Calculated properties

- amorphous SiO2 with a surface OH density of 4.1 nm⁻², band of the antisymmetric C-H stretch of CH3 bonded to Si (6 modes per cell) at the reacting site after the step O-H* + SiMe3Cl → O-SiMe3* + HCl, A_cell = 1.5 nm²: r2SCAN+rVV10 (remark: not checked against measurements; one small patch, and a learned potential made the glass; the product may have lower forms) integrated IR absorption intensity per cell, polarised along the surface normal 13 km/mol